DFT results

Nb₆IrSn (Pm3̄) by r²SCAN → net magnetic moment μ 0.0 μB/atom
CdZnS₂ (I4̄2d) by r2SCAN+rVV10 → atomic volume 22 A^3/atom
(320)-oriented GaAlN₂ surface (Pna2₁) by r2SCAN+rVV10 → surface formation energy 2.5 J m⁻²
BaNi2P4 (Fddd) by r²SCAN → ρ 5.17 g/cm^3, energy relative to the most stable decomposition products 25 meV atom⁻¹, cohesion energy 4.29 eV atom⁻¹, density of states at the Fermi level 0.37 per eV per atom
LaScSe₃ (Cmcm), spin polarization neglected by r2SCAN+rVV10 → ρ 5.58 g/cm^3, cohesion energy 5.49 eV atom⁻¹
(502̄)-oriented Ir₅Si₄ surface (P2₁/m) by r²SCAN → surface formation energy 2.0 J m⁻²
CaSc₂O (P4/nmm) by r²SCAN → ρ 3.11 g/cm^3, energy relative to the most stable decomposition products 94 meV atom⁻¹, cohesion energy 4.77 eV atom⁻¹, density of states at the Fermi level 0.46 per eV per atom
cristobalite-like germanium(IV) selenide (I4̄2d), As substitutional on Se (As_Se) by the study of a defect (r2SCAN+rVV10, against HSE06's band edges) → defect formation enthalpy at mid-gap E_F under the growth conditions most favourable to the defect 0.95 eV
tsumoite (bismuth monotelluride) by GGA-PBEsol → ρ 8.31 g/cm^3, energy relative to the most stable decomposition products 3 meV atom⁻¹, density of states at the Fermi level 0.02 per eV per atom; vs experimental value: density 8.16 g/cm³ (tsumoite, natural mineral, directly measured)
YNiAl₄ (Cmcm), elements: metals by r²SCAN → lowest E_f (antisite pair) 1.72 eV
DyCoSn (Pnma) by r²SCAN → modulus of rigidity 50 GPa, Young modulus 124 GPa
CsIn₈As₇Te₂ (P4̄m2) by the study of doping limits (r2SCAN, against HSE06's band edges) → n-type doping limit below the CBM -0.98 eV
BaLaInTiO6 (R3) by r²SCAN → calculated energy band gap 3.8 eV
RhV26N27 (P-6m2) by r²SCAN → enthalpy of formation -1.3 eV atom⁻¹
(0001)-oriented Fe₂Ir₃ surface (R3̄m) by learned potential, on a structure that it relaxed and DFT didn't → H adsorption energy from a machine-learned potential (geometry optimized with that potential, not DFT) -0.39 eV
LiSr₄Tl₁₂ (Im3̄m) by r²SCAN → bulk elastic modulus 32 GPa
MgSn₂Se₅ (P2/c) by r2SCAN+rVV10 → calculated energy band gap 0.5 eV
RbCuZrS₃ (Pnma) by r²SCAN → lowest E_f (antisite pair) 1.98 eV
Cu2CdZrO4 (P2/c) by r²SCAN → bulk elastic modulus 125 GPa
Mn₂₃B₂C₄ (Imm2) by r²SCAN → atomic volume 11 A^3/atom
(110)-oriented LaOs₂B₂ surface (Fddd) by r2SCAN+rVV10 → work function Φ 4.4 eV
K₃LiMgAlSbAs₂ (Ibam) by r2SCAN+rVV10 → ρ 3.09 g/cm^3, energy relative to the most stable decomposition products 26 meV atom⁻¹, cohesion energy 2.85 eV atom⁻¹
LiNbF6 (R-3), (0001) surface by r2SCAN+rVV10 → IE (semilocal DFT) 11.00 eV, electron affinity χ from a semilocal functional 4.94 eV
Mo3AlB8 (P6/mmm) by r²SCAN → enthalpy of formation -0.2 eV atom⁻¹